{"formula": "Au5Sn2Sb2", "sg": "C2/m", "xc": "hybrid DFT (HSE06)", "remark": "doubtful: it includes the strain energy of another functional's geometry", "ΔEf [eV atom⁻¹]": 0.01}
{"formula": "HgTl", "sg": "Pm-3m", "xc": "r2SCAN+SOC", "ΔEf [eV atom⁻¹]": 0.00}
{"formula": "V4MnIr5", "sg": "P4/mmm", "xc": "DFT (PBEsol)", "ΔEf [eV atom⁻¹]": -0.43}
{"formula": "Y2Ag2Ga3", "sg": "C2/m", "xc": "DFT (PBEsol)", "ΔEf [eV atom⁻¹]": -0.50}
{"formula": "V2Pd3", "sg": "I4/mmm", "xc": "DFT (PBEsol)", "ΔEf [eV atom⁻¹]": -0.25}
{"formula": "ordered BaSe0.5Te0.5", "sg": "Pmmn", "xc": "SCAN", "remark": "doubtful: it includes the strain energy of another functional's geometry", "ΔEf [eV atom⁻¹]": -2.18}
{"formula": "PtSeTe", "sg": "P21/m", "xc": "mBEEF", "remark": "doubtful: it includes the strain energy of another functional's geometry", "ΔEf [eV atom⁻¹]": -0.41}
{"formula": "Mg2AgGaSe4", "sg": "I-42m", "xc": "DFT-LDA", "ΔEf [eV atom⁻¹]": -0.81}